DFT results

With r²SCAN+rVV10 shifted to the HSE06 gap, we obtain for trigonal HoErCBr2 in P3m1 (remark: 4f levels left out) a calculated absorption onset relative to the band gap of 0.11 eV, a direct absorption onset at α = 10 μm⁻¹ of 1.66 eV, a linear absorption coefficient (direct transitions, 589 nm) of 19 per μm and an ideal solar cell efficiency for a 0.5 μm thick absorber with direct absorption only of 27.5 %.
Calculations on monoclinic K3ScCr2Se6 in C2/m with r²SCAN shifted to the HSE06 gap yield a calculated absorption onset relative to the band gap of 0.42 eV, a direct absorption onset at α = 10 μm⁻¹ of 2.27 eV, a linear absorption coefficient (direct transitions, 589 nm) of 0.078 per μm and an ideal solar cell efficiency for a 0.5 μm thick absorber with direct absorption only of 15.0 %.
Calculations on rhombohedral YInTe2 in R3m with r²SCAN+rVV10 shifted to the HSE06 gap yield a calculated absorption onset relative to the band gap of 1.76 eV, a direct absorption onset at α = 10 μm⁻¹ of 2.16 eV, a linear absorption coefficient (direct transitions, 589 nm) of 2.9 per μm and an ideal solar cell efficiency for a 0.5 μm thick absorber with direct absorption only of 0.9 %.
Calculations on rhombohedral NaSmSe2 in R-3m with r²SCAN+rVV10 shifted to the HSE06 gap (remark: 4f levels left out) yield a calculated absorption onset relative to the band gap of 0.90 eV, a direct absorption onset at α = 10 μm⁻¹ of 3.48 eV, a linear absorption coefficient (direct transitions, 589 nm) of 0.00 per μm and an ideal solar cell efficiency for a 0.5 μm thick absorber with direct absorption only of 1.0 %.
With r²SCAN+rVV10 shifted to the HSE06 gap, we obtain for orthorhombic SrLaAgTeSe2 in Cmcm a calculated absorption onset relative to the band gap of 0.62 eV, a direct absorption onset at α = 10 μm⁻¹ of 3.19 eV, a linear absorption coefficient (direct transitions, 589 nm) of 0.074 per μm and an ideal solar cell efficiency for a 0.5 μm thick absorber with direct absorption only of 10.9 %.
With r²SCAN+rVV10 shifted to the HSE06 gap, we obtain for monoclinic RbCuCl4 in C2/c a calculated absorption onset relative to the band gap of 0.05 eV, a direct absorption onset at α = 10 μm⁻¹ of 2.18 eV, a linear absorption coefficient (direct transitions, 589 nm) of 3.6 per μm and an ideal solar cell efficiency for a 0.5 μm thick absorber with direct absorption only of 23.9 %.
Calculations on orthorhombic CuMgPt2O6 in Cmmm with r²SCAN shifted to the HSE06 gap yield a calculated absorption onset relative to the band gap of 0.38 eV, a direct absorption onset at α = 10 μm⁻¹ of 3.38 eV, a linear absorption coefficient (direct transitions, 589 nm) of 0.00 per μm and an ideal solar cell efficiency for a 0.5 μm thick absorber with direct absorption only of 7.9 %.
Calculations on orthorhombic Cs8As2Te in Immm with r²SCAN+rVV10 shifted to the HSE06 gap yield a calculated absorption onset relative to the band gap of 0.52 eV, a direct absorption onset at α = 10 μm⁻¹ of 1.98 eV, a linear absorption coefficient (direct transitions, 589 nm) of 13 per μm and an ideal solar cell efficiency for a 0.5 μm thick absorber with direct absorption only of 19.4 %.